Calculated properties

WPbSrO6 (space group P312, No. 149) was studied in optB86b-vdW, where its cell volume per atom equals 15.3 Å^3/atom.
Within DFT-r2SCAN, InTi2Hf (space group P4/mmm, No. 123) is found to have a ρ × λ parallel to the c axis of 12.68 10⁻¹⁶ Ω m².
MgCdSi2As4 (space group I-4) (-1.2% uniaxial strain along [110]) was studied in DFT-HSE06, where its calculated lowest direct bandgap equals 1.947 eV.
Within DFT (LDA), Co7In (space group Fm-3m) (on the lattice of Rh7In) is found to have a calculated Eg of 0.00 eV.
Within AFQMC, LiNaCsF3 (space group I4mm, No. 107) is found to have a cohesive energy per atom of 3.972 eV atom⁻¹.
Within DFT-HSE06, AuTa4C2As (space group P-6m2, No. 187) is found to have a formation energy per atom of -0.63 eV atom⁻¹.
GaNi2Cd (space group P4/mmm, No. 123) (on the lattice of MgNi2Ga) was studied in WC, where its calculated Eg equals 0.00 eV.
Within DFT-PBEsol, Rb2ZnCl2Br2 (space group I4/mmm) is found to have a Hill shear modulus of 8.27 GPa, an aggregate Young's modulus Y (VRH) of 21.76 GPa, an elastic stiffness coefficient c11 of 35.78 GPa, an elastic stiffness coefficient c12 of 11.64 GPa and an elastic stiffness coefficient c13 of 11.76 GPa.
CuTa (space group Cmcm, No. 63) was studied in MACE-MPA-0 (machine-learned potential), where its Hill shear modulus equals 46.60 GPa, its aggregate Young's modulus Y (VRH) equals 126.9 GPa, its Poisson's ratio (Hill) equals 0.362, its polycrystalline longitudinal sound velocity equals 4.004 km/s, its shear sound speed (polycrystalline) equals 1.863 km/s and its Debye characteristic temperature from elastic data equals 252.6 K.
Within DFT (LDA), InGeS3 (space group C2/m) (-2% biaxial strain in the (001) plane) is found to have a strain energy Es of 3.820 meV atom⁻¹ and a mean biaxial stress (tension positive) of -1.463 GPa.
Within HSE06+BSE, NbCaSbO6 (space group Cm, No. 8) is found to have a binding energy E_bind of the lowest momentum-direct exciton of 0.944 eV, a spectral position of the lowest-energy bright exciton of 3.719 eV and a BSE refractive index at 589 nm of 2.071.
Zr3N2 (space group R-3m, No. 166) was studied in DFT-r2SCAN, where its cell volume per atom equals 14.6 Å^3/atom.
Within DFT-HSE06, AsNO (space group Cc, No. 9) (on the lattice of PNO) is found to have a calculated Eg of 4.48 eV.
In2GaBP4 (space group Pm, No. 6) was studied in PET-OMat-S (machine-learned potential), where its cell volume per atom equals 20.6 Å^3/atom.
Within DFT (LDA), GaTe (gallium telluride) (space group R-3m, No. 166) is found to have an average DOS within approximately ±0.2 eV of the Fermi level of 0.030 states/eV per atom.
Within optB88-vdW, ZnBaGe (space group P63/mmc, No. 194) (+0.8% biaxial strain in the (0001) plane) is found to have an average DOS within approximately ±0.2 eV of the Fermi level of 0.252 states/eV per atom.